When Al<sub>Ta</sub> (q = 0) in Ta<sub>2</sub>Ru<sub>5</sub>Al<sub>3</sub> [P-1, no. 2] (30-atom cell, from the pure elements) is calculated with r²SCAN, the E<sub>f</sub> is 0.12 eV.

When a neutral Bi vacancy in Cs2LiBi [Cmcm] (32-atom cell) is calculated with r2SCAN+rVV10 (remark: doubtful), the calculated largest gap near E<sub>F</sub> is 0.502 eV.

When a 2D sheet of In<sub>4</sub>S<sub>2</sub>Se<sub>3</sub>Te [Pm, no. 6] (2 layers) is calculated with r2SCAN+D4, the cleavage energy is 0.23 J m⁻².

We ran rMS-RPBEl on Mo<sub>8</sub>Co<sub>5</sub>Ir<sub>3</sub> [Fmm2, no. 42] and found that its D(E) averaged from about 0.4 eV below to about 0.4 eV above E<sub>F</sub> is 0.863 states/eV per atom.

We ran r²SCAN on a neutral Mg vacancy in MgRuSi4 [Fmmm] (24-atom cell) and found that its avg. 1NN radial relaxation around the defect (+ outward, − inward) is -0.127 Å and its maximum atomic displacement in the host lattice is 0.168 Å.

When BaBi<sub>4</sub>O<sub>6</sub>Cl<sub>2</sub> [I4/mmm, no. 139] is calculated with HSE06+D3(BJ), the D(E) averaged from about 0.4 eV below to about 0.4 eV above E<sub>F</sub> is 0.046 states/eV per atom.

We ran HSE06 on a slab model of the (010) surface of Hf<sub>3</sub>Pd<sub>2</sub>NiGaAl<sub>2</sub> (about 12 Å thick ({10-10} on the underlying hexagonal axes)) and found that its D(E) averaged from about 0.2 eV below to about 0.2 eV above E<sub>F</sub> is 0.422 states/eV per atom.

We ran rev-vdW-DF2 on the (110) facet of TaWCr<sub>2</sub> [Fm-3m, no. 225] (4.3 Å film) (remark: doubtful: it includes the strain energy of another functional's geometry) and found that its surface energy σ is 3.22 J m⁻².

We ran LDA on CsPb<sub>2</sub>F<sub>5</sub> [I4/mmm, no. 139] (remark: doubtful: it includes the strain energy of another functional's geometry) and found that its E<sub>form</sub> is -2.64 eV/atom.

When Ba4Au5Ge3 [Cm] is calculated with r2SCAN+rVV10+SOC, the D(E) averaged from about 0.4 eV below to about 0.4 eV above E<sub>F</sub> is 0.362 states/eV per atom.

When Ni<sub>3</sub>B [Cmcm, no. 63] is calculated with SevenNet-l3i5 (machine-learned potential), the min. optical phonon freq. at Γ (imag. as negative) is 126.7 cm-1.

We ran BEEF-vdW on CoPdNi3 [Imm2] and found that its D(E) averaged from about 0.4 eV below to about 0.4 eV above E<sub>F</sub> is 1.300 states/eV per atom, its spin polarization P close to the Fermi level is -71.37 % and its largest single-site spin moment (m<sub>max</sub>) is 1.819 Bohr magnetons.

We ran PET-OMAD-S (machine-learned potential) on Pt substituting for Cu (next to 6 Ag and 6 Cu) in Ag2Cu7 [R-3] (1 in 28) and found that its substitution energy is -0.27 eV.

When the (100) surface of Au2In [Cmc21] (8.8 Å film) is calculated with r²SCAN (remark: doubtful: the cells may differ in a second way, such as a distortion that only some of them made, so their differences needn't come from the stated change), the D(E) averaged from about 0.2 eV below to about 0.2 eV above E<sub>F</sub> is 0.388 states/eV per atom.

We ran rVV10 on a sheet of Co3NiO8 [R-3m] (1 layer) and found that its net magnetization is 0.25 μB per atom.

When Fe<sub>2</sub>ZnAl [P4/mmm, no. 123] is calculated with HSE06, the net magnetization is 1.40 μB per atom.

When the (10-10) surface of Ti3In3Al2 [P-62m] (12.8 Å film) is calculated with AM05, the D(E) averaged from about 0.2 eV below to about 0.2 eV above E<sub>F</sub> is 0.746 states/eV per atom.

We ran r²SCAN on a slab model of the (110) surface of Ca<sub>2</sub>Pd<sub>3</sub> (about 9 Å thick) and found that its D(E) averaged from about 0.2 eV below to about 0.2 eV above E<sub>F</sub> is 0.410 states/eV per atom.

When Ta<sub>Nb</sub> (site 2 of 3) in Nb<sub>3</sub>WSeTe<sub>7</sub> [Cm, no. 8] (1 in 9) is calculated with BEEF-vdW, the D(E) averaged from about 0.4 eV below to about 0.4 eV above E<sub>F</sub> is 0.645 states/eV per atom.

We ran r²SCAN on Co<sub>2</sub>N [Pnnm, no. 58] (remark: doubtful: the average over energy may be far from the value at the Fermi level itself, and can even change the other way) and found that its D(E) averaged from about 0.2 eV below to about 0.2 eV above E<sub>F</sub> is 0.783 states/eV per atom.

We ran N12-SX on Pt2Se3Te [P21/m] and found that its calculated band gap E<sub>g</sub> is 0.00 eV.

When Cs<sub>2</sub>KHSe<sub>2</sub>O<sub>8</sub> [C2/m, no. 12] is calculated with HSE06, the E<sub>form</sub> is -1.29 eV/atom.

When the (100) surface of AgCu2Al2 [P4/mbm] (10.7 Å film) is calculated with PBEsol, the D(E) averaged from about 0.2 eV below to about 0.2 eV above E<sub>F</sub> is 0.280 states/eV per atom.

We ran HSE03 on Rb<sub>Cs</sub> in Cs<sub>2</sub>PtF<sub>4</sub>Cl<sub>2</sub> [I4/mmm, no. 139] (1 in 8) and found that its calculated largest gap near E<sub>F</sub> is 3.237 eV and its calculated highest occupied to lowest unoccupied eigenvalue gap is 3.237 eV.